Calculated properties

| Crystal | Symmetry | System | Theory | Remark | Result |
|---|---|---|---|---|---|
| LiSmPd2P2 | #164 | lattice fixed to that of LiSmCu2P2 | PBEsol | - | density of states within about 0.2 eV of the Fermi level 1.659 states/eV per atom; spin polarisation near the Fermi level 69.02 %; largest spin moment on one atom 5.288 μB |
| C2Si3 | Imma | at 3 GPa | GFN1-xTB (tight binding) | doubtful: it relaxed to a cell whose proportions differ from the given one's by over 8% | density of states within about 0.2 eV of the Fermi level 0.208 states/eV per atom |